Computed values

At the hybrid DFT (HSE06) level, La4Y2O9 [P3m1] shows a theoretical band gap of 5.41 eV.
According to SevenNet-0 (machine-learned potential), CaLaNi₂As₂ [P3̄m1] has a volume of 20.1 Å³/atom.